First-principles data

Ru (P63/mmc), Al-S pair (Al on Ru's site and S on Ru's site), 96-site supercell, 3.02 Å apart, on lattice sites 2.65 Å apart, sharing 2 host neighbours
functional: r²SCAN
d_min(S-Ru): 2.35 angstrom
S off-site displacement: 0.49 angstrom